Computed values

ordered Cs3AuI0.5Br1.5 in C2 by DFT-PBEsol -> ΔH_f -1.27 eV/atom